Computed values

1. CaKAs (100) surface in P4/nmm, t_film = 5.1 Å: DFT-LDA calculated band gap 0.7 eV
2. Pt₄La₄Sr (100) surface in I4/m, t_film = 4.8 Å: r2SCAN meta-GGA calculated band gap 0.0 eV
3. TiTaMo4 in Cmmm, (100) surface, 4.4 Å film: DFT (PBEsol) calculated band gap 0.0 eV
4. Ni₄CoFe (110) surface in Pmm2, t_film = 4.0 Å: HSE06 hybrid DFT calculated band gap 0.0 eV
5. As₇P₅Te₁₂ in Cm: HSE06+D3(BJ) calculated band gap 0.0 eV
6. ordered Ta₀.₈Nb₀.₂W in P4/mmm: HSE06 hybrid DFT calculated band gap 0.0 eV
7. Lu6In2S7O5 in P1: LMBJ calculated band gap 3.6 eV
8. SnIn₇Pt₄Rh₂ in Pm: HSE06 hybrid DFT calculated band gap 0.0 eV
9. InAl2C in P63/mmc, (10-10) surface, 13.5 Å film: HSE06 hybrid DFT calculated band gap 0.0 eV
10. PtLa (100) surface in Cmcm, t_film = 7.9 Å: DFT (PBEsol) calculated band gap 0.0 eV; vs measured: bulk PtLa (Cmcm): band gap = 0 eV (a metal, no gap)
11. ZnSr in Pnma: DFT (PBEsol) calculated band gap 0.0 eV
12. AlPd₂Sc₄ (0001) surface in R-3m, t_film = 7.3 Å: WC calculated band gap 0.0 eV